Computed values

r2SCAN+D3(BJ) run on TaW3S5Se3 (Cm), (100)-plane biaxial strain: +2% finished: longest S bond length in the first coordination shell = 2.472 Å, out-of-plane strain ε_⊥ for the (100) orientation = -0.625 %